Simulation summary

At the HSE06+SOC level, free carriers (electrons) in Mg2Ta2O7 in P-1 shows a Seebeck coefficient at 300 K (doping 1e+18 per cm³) of -589 μV/K, a Seebeck coefficient at 300 K (doping 1e+19 per cm³) of -392 μV/K, a Seebeck coefficient at 300 K (doping 1e+20 per cm³) of -210 μV/K and a Seebeck coefficient at 300 K (doping 1e+21 per cm³) of -96 μV/K. According to r²SCAN+SOC, holes in BaZrGe2O7 in C2 has a Seebeck coefficient at 300 K (doping 1e+18 per cm³) of 688 μV/K, a Seebeck coefficient at 300 K (doping 1e+19 per cm³) of 490 μV/K, a Seebeck coefficient at 300 K (doping 1e+20 per cm³) of 297 μV/K and a Seebeck coefficient at 300 K (doping 1e+21 per cm³) of 132 μV/K.